GGA-PBEsol gives monoclinic Ru5Ni2Pt [Pm] (at p = 6 GPa) a mean atomic volume of 12.6 Å3/atom.
CHGNet 0.3.0 (machine-learned potential) predicts that tetragonal CdZn2S2Se [I-4m2] (uniaxial [100] strain of +2%) has a mean atomic volume of 23.5 Å3/atom.